Simulation summary

- Pb5SnSe6 [P-3m1, trigonal], [0001] axis strained uniaxially by +2%: DFT (r2SCAN) volume 29.3 Å³/atom
- Fr3HI2 [P-3m1, trigonal]: DFT-PBEsol energy of formation -1.09 eV/atom
- SrAuBi [P4/nmm, tetragonal]: RPA@r²SCAN energy relative to the P-6m2 structure 69.21 meV/atom
- CuAlS2 [R-3m, rhombohedral]: DFT-PBEsol hole mass (harmonic mean over directions) 0.693 m_e; vs measured: CuAlS2 (I-42d): hole mass = 1.1 m_e (single crystal, heavy holes, topmost valence band V1, from exciton translation mass 1.0-1.3, exciton reflectivity analysis)
- Mg3Lu4Al [P4/mmm]: AM05 energy of formation -0.12 eV/atom
- YPd5Al4 [P4/mmm], +0.75% uniaxial strain along [100]: hybrid DFT (HSE06) (remark: doubtful) density of states within about 0.2 eV of the Fermi level 0.312 states/eV per atom
- Ca2Ti2SnO8 [C2/m], -1.5% uniaxial strain along [001]: r²SCAN+D3(BJ)-ATM volume 12.7 Å³/atom
- KZrS2 [R-3m, rhombohedral]: DFT (LDA) computed band gap 0.00 eV
- ZrRuFeGe [F-43m, cubic]: vdW-DF-C09 longitudinal speed of sound in a polycrystal 5.705 km/s, transverse speed of sound in a polycrystal 2.913 km/s, elastic Debye temperature 399.9 K
- Y4IrS3 [Cmmm, orthorhombic]: DFT-PBEsol volume 21.3 Å³/atom
- Sn2Si4GeC [Pm, monoclinic]: revTPSS density of states within about 0.2 eV of the Fermi level 0.117 states/eV per atom
- Ba3Ta2O3S4 [P63]: hybrid DFT (HSE06) volume 23.3 Å³/atom